Simulation summary

With DFT (r2SCAN), we obtain for an O atom (bonded to 1 In and 2 Ga; 3.02 Å from the defect) at an O vacancy (charge +2; the missing O was bonded to 2 In and 1 Ga; nearest metals In at 2.3 Å, In at 2.5 Å, Ga at 3.0 Å, In at 3.2 Å and Ga at 3.4 Å) in amorphous InGaZnO4 (remark: not checked against measurements; a learned potential made the glass; without the cell's charged background, about 0.2 eV higher per unit of positive charge; with the core hole its sign may differ) a ΔE_B(O 1s, initial state) with respect to the pristine-film O average of 0.61 eV and an O 1s binding energy shift in the initial-state approximation, relative to the same atom without the defect of 0.12 eV.